Σ75 (7-51)[11-2] symmetric tilt grain boundary in fcc Cu by r2SCAN meta-GGA → shortest Cu-Cu distance 2.36 Å